DFT results

r2SCAN+rVV10 predicts that a shorted capacitor of tetragonal (P4mm) BaTiO3 (001) on SrO-ended SrRuO3(001) and under SrO-ended SrVO3(001) (17 cation planes thick, ending in TiO2, cubic perovskite SrRuO3 and cubic perovskite SrVO3 strained to fit the film, abrupt single-domain model, polarized away from the top interface, planes counted from the interface that the polarization points away from) (remark: not checked against measurements) has a Fermi-level density of states of cation layer 1 of 0.0069 per eV per cation, a Fermi-level density of states of cation layer 2 of 0.00013 per eV per cation, a Fermi-level density of states of cation layer 3 of 0.00032 per eV per cation, a Fermi-level density of states of cation layer 4 of 4.8e-06 per eV per cation, a Fermi-level density of states of cation layer 5 of 1.9e-05 per eV per cation and a Fermi-level density of states of cation layer 6 of 2.5e-07 per eV per cation. r2SCAN+rVV10 predicts that a wurtzite AlN(0001) capacitor with short-circuited W(110) electrodes (8 cation planes thick, bcc W strained to fit the film, abrupt single-domain model, polarized from bottom to top, with one N vacancy in the layer of cation plane 3 from the bottom, one per 42 Å², neutral cell, planes counted from the interface that the polarization points away from) (remark: not checked against measurements) has a Fermi-level density of states of cation layer 1 of 0.010 per eV per cation, a Fermi-level density of states of cation layer 2 of 0.0011 per eV per cation, a Fermi-level density of states of cation layer 3 of 0.00065 per eV per cation, a Fermi-level density of states of cation layer 4 of 4.8e-05 per eV per cation, a Fermi-level density of states of cation layer 5 of 4.2e-05 per eV per cation and a Fermi-level density of states of cation layer 6 of 0.00048 per eV per cation. r2SCAN+rVV10 predicts that a wurtzite-type Ga$_{0.67}$Sc$_{0.33}$N(0001) capacitor with Ti-terminated TiC(111) electrodes at zero bias (8 cation planes thick, ordered alloy with zigzag chains of the rarer cation, rock-salt TiC strained to fit the film, single domain, planes counted from the interface that the polarization points away from) (remark: not checked against measurements; the electrode is strained by up to 6.3%; an interface reacted) has a Fermi-level density of states of cation layer 1 of 0.13 per eV per cation, a Fermi-level density of states of cation layer 2 of 0.038 per eV per cation, a Fermi-level density of states of cation layer 3 of 0.0040 per eV per cation, a Fermi-level density of states of cation layer 4 of 0.0013 per eV per cation, a Fermi-level density of states of cation layer 5 of 0.00092 per eV per cation and a Fermi-level density of states of cation layer 6 of 0.0056 per eV per cation.